Computed values

Crystal & Space group & System & Method & Intraband plasma frequency [eV] \\
\hline
CaAgCd & Pnma & - & r²SCAN, from the optical spectrum & 4.75 \\
SrC6H & R3m & - & r²SCAN+rVV10, from the optical spectrum & 4.66 \\
LiHg3 & P63/mmc & - & r²SCAN, from the optical spectrum & 6.58 \\
KLi4Sb4 & Immm & - & r²SCAN+rVV10, from the optical spectrum & 5.44 \\
CaGeAs & Cmcm & - & r²SCAN, from the optical spectrum & 4.24 \\
BaIn3Sn & I4mm & wavelength: 250, thickness: 10 & PBEsol, from the optical spectrum & 4.35 \\
SrBiI & I4/mmm & - & r²SCAN+rVV10, from the optical spectrum & 4.18 \\
Cu9Al16 & Fm-3m & - & r²SCAN, from the optical spectrum & 6.63 \\